DFT results

Ni$_5$Mg$_4$Ga intermetallic (No. 83) was studied in r²SCAN, where its heat of formation equals -0.18 eV/atom.